{"compound": "thermal ALD of Ru on Ru(10-15) using Ru(dmbd)(CO)₃ and N₂H₄", "system": "doses: 10 Pa for 2 s then 100 Pa for 10 s, with 5 s purges, dmbd: 2,3-dimethylbutadiene", "method": "a mean-field microkinetic model on RPBE//rev-vdW-DF2 (worse than guessing on published processes)", "remark": "this model missed its lab check; every site acts as a step edge in the model; the model has no sink for the precursor's carbon, so any that stays limits growth; no growth of Ru; that may be false, as this functional puts deposition too far uphill", "net Ru growth per cycle (300 °C) [atoms/nm²]": 0.026}